Computed values

[r²SCAN+U] V₃O₇ (vanadium oxide) (I2₁2₁2₁): enthalpy of formation = -2.3 eV atom⁻¹; vs expt.: V3O7 (C2/c): formation enthalpy -2327.9 kJ/mol (298 K)
[r²SCAN+U] Ba₆Mn₅Cr₂O₃(PO₄)(P₂O₇)₅ (P1): enthalpy of formation = -2.7 eV atom⁻¹
[r2SCAN meta-GGA] kagome CoSn: enthalpy of formation = 0.1 eV atom⁻¹; vs expt.: formation enthalpy -7 kcal/mol, or -0.152 eV/atom (298 K)
[HSE06+D3] IrSiTe₃ (R3̄): enthalpy of formation = -0.3 eV atom⁻¹
[r²SCAN+U] Ca14Ti13H2O39 (Pm), no spin: enthalpy of formation = -3.3 eV atom⁻¹
[r²SCAN+U] La2NiO4 (Cmce): enthalpy of formation = -3.0 eV atom⁻¹
[r2SCAN meta-GGA] Fe₂AsSe₃ (P2₁/c): enthalpy of formation = -0.2 eV atom⁻¹
[r²SCAN+rVV10] Ag₃NbS₄ (silver niobium sulfide) (P4̄3n): enthalpy of formation = -0.5 eV atom⁻¹
[r²SCAN+rVV10] CuAlSiTe₄ (Pc): enthalpy of formation = -0.2 eV atom⁻¹
[r2SCAN meta-GGA] Zr7Co4As8 (F-43m): enthalpy of formation = -0.9 eV atom⁻¹
[r²SCAN+rVV10] ordered CdTe₀.₈Se₀.₂ (P3m1): enthalpy of formation = -0.5 eV atom⁻¹
[DFT (PBEsol)] LuPtSn intermetallic (P6̄2m): enthalpy of formation = -1.1 eV atom⁻¹
[DFT-LDA] Mo₂RuB₂ (molybdenum ruthenium boride) (P4/mbm): enthalpy of formation = -0.3 eV atom⁻¹
[HSE06 hybrid DFT] CuPO₃ (I4̄): enthalpy of formation = -1.7 eV atom⁻¹
[r2SCAN meta-GGA] RhF3 (Pm-3m), no spin: enthalpy of formation = -1.6 eV atom⁻¹; vs expt.: RhF3 (R-3c): formation enthalpy -143.6 kcal/mol (298 K)
[r2SCAN meta-GGA] V₃Ni₉Cu₃Zn intermetallic (P2₁/m): enthalpy of formation = -0.2 eV atom⁻¹